Simulation summary

[r2SCAN] Mg3CdO4 (space group Pm-3m): crystal density = 4.885 g/cm^3, avg. NN distance r_NN = 2.196 Å, lattice constant a = 4.393 Å, avg. NN distance at the Cd site (6 neighbors) = 2.196 Å
[PBEsol] MgZn2S3 (space group P3m1): crystal density = 3.425 g/cm^3, avg. NN distance r_NN = 2.338 Å, lattice constant a = 3.852 Å, c-axis length = 9.482 Å, avg. NN distance at the S site (4 neighbors) = 2.363 Å